Calculated properties

| Formula | Space group | System | Method | Result |
|---|---|---|---|---|
| Nb$_3$WO$_6$ | R3 | - | HSE12 | volume 11.1 Å3/atom |
| Mg3Y2La | P4/mmm | on the lattice of Mg3Y2Sc | HSE | lowest zone-center optical phonon frequency (negative if imaginary) 79.14 1/cm |